First-principles data

[RPBE//rev-vdW-DF2] CF3C(O)CCO* on Rh(100) (remark: the same calculation in rev-vdW-DF2 missed its lab check): ΔEf [H2O(g)/CH4(g)/HF(g)/H2(g) reference] = 8.66 eV
[r2SCAN meta-GGA] near-interface V_Al in a pseudomorphic Al0.5Ga0.5N/GaN(0001) heterostructure, 4.1 Å into the Al0.5Ga0.5N from interface 1, the Ga face, (0001), of GaN against Al0.5Ga0.5N, at a site bonded to 4 N, Fermi level at the VBM of GaN, against fcc Al (remark: one site in one model; not checked against measurements): ΔHf (q = 0) = 9.33 eV, ΔHf (q = -1) = 10.26 eV, ΔHf (q = -2) = 11.63 eV, ΔHf (q = -3) = 13.24 eV
[r2SCAN meta-GGA] interstitial O in amorphous In-Ga-O with an In/Ga atomic ratio of 1/1, mean over sites, Fermi level at the conduction band minimum, against ½O2 (remark: a learned potential made the glass; not checked against measurements, and a related check on crystals missed): charged-state formation energy (q = -2) = -0.78 eV
[RPBE//rev-vdW-DF2] N(ads) on Mo(110) with 2.3 C5H4Et(ads) per nm² already present, periodic surface cell of 1.75 square nanometres (remark: the same calculation in rev-vdW-DF2 missed its lab check on clean surfaces): E_form using NH3 gas and H2 gas as references = -0.46 eV
[r2SCAN+rVV10//rev-vdW-DF2] Al(N(CH3)2)Cl(ads) on Ni2Al3(10-11) (Al-terminated) (remark: the same calculation in rev-vdW-DF2 missed its lab check): formation energy referenced to solid Al and gas-phase CH4, NH3, HCl and H2 = -1.24 eV
[rev-vdW-DF2] CCHC* on Ir(100) (remark: this method missed its lab check): E_form using CH4 gas and H2 gas as references = 3.81 eV
[HISS] Ge on Si's site near the interface of SiO2 on Si0.75Ge0.25(001) strained to Si, 3.0 Å into the amorphous SiO2 from interface 1, at a site bonded to 4 O, Fermi level at the VBM of Si0.75Ge0.25, against Ge and Si (remark: one site in one model; not checked against measurements): ΔHf (q = 0) = 3.97 eV
[r2SCAN meta-GGA] near-interface As vacancy at Al2O3 on As-terminated GaAs(001), 3.6 Å into the GaAs from interface 1, the upper As-terminated (001) face of GaAs against Al2O3, at a site bonded to 4 Ga, Fermi level at the VBM of GaAs, against grey As (remark: one site in one model; not converged with the cell's size; not checked against measurements): ΔHf (q = -1) = 3.39 eV
[HSE06 hybrid DFT] a Si vacancy near the interface of Si3N4 on Si(111), 0.7 Å into the Si from interface 1, at a site bonded to 1 N + 3 Si, Fermi level at the VBM of Si, against Si (remark: one site in one model; a nearby site is lower; a lower state of another sort isn't counted; not checked against measurements): ΔHf (q = 0) = 3.94 eV, ΔHf (q = -1) = 4.73 eV
[r2SCAN+rVV10//rev-vdW-DF2] AlCp adsorbed on Al/Cu-terminated θ-CuAl2(101) (remark: the same calculation in rev-vdW-DF2 missed its lab check): formation energy (against AlCp(g)) = -2.00 eV, formation energy with Al(s), CH4(g) and H2(g) as reference states = 5.75 eV
[HISS] H interstitial near the amorphous Al2O3/monolayer MoS2 interface, 0.4 Å into the monolayer MoS2 from interface 2, bonded to 1 S at charge +1, bonded to 1 S at charge -1, Fermi level at the VBM of monolayer MoS2, against H2 molecules (remark: one site in one model; not checked against measurements): ΔHf (q = +1) = -0.17 eV, ΔHf (q = 0) = 1.38 eV, ΔHf (q = -1) = 3.27 eV
[RPBE//rev-vdW-DF2] cyclo-CCCHCHCH adsorption structure on Pt(111) (remark: the same calculation in rev-vdW-DF2 missed its lab check): E_form using CH4 gas and H2 gas as references = 7.85 eV